First-principles data

1. B4HfNb2 (space group Immm): PBEsol (remark: doubtful: two programs disagree under PBEsol) extinction coefficient at 589 nm 2.852
2. GaPbV4 (space group P4/mmm): r2SCAN (remark: doubtful: two programs disagree under PBEsol) extinction coefficient at 589 nm 2.786
3. lead zirconium oxide (space group R-3c): ωB97X extinction coefficient at 589 nm 0.000, extinction coefficient at 193 nm 0.000
4. ullmannite-type IrSbSe: PBEsol (remark: doubtful: two programs disagree under PBEsol) extinction coefficient at 589 nm 1.596